Simulation summary

MoNi2Si3 (space group R3m) by PET-OMat-S (machine-learned potential) => lowest zone-centre optic mode frequency (negative when imaginary) 106.6 1/cm
Pb5S4Te (space group Immm) by DFT-PBEsol => lowest zone-centre optic mode frequency (negative when imaginary) -27.61 1/cm
AgCdGaTe3 (space group Cm) by MACE-MPA-0+D3(BJ) (machine-learned potential) => lowest zone-centre optic mode frequency (negative when imaginary) 26.60 1/cm
BaMg3Ga2 (space group C2/m) by DFT-PBEsol => lowest zone-centre optic mode frequency (negative when imaginary) 65.00 1/cm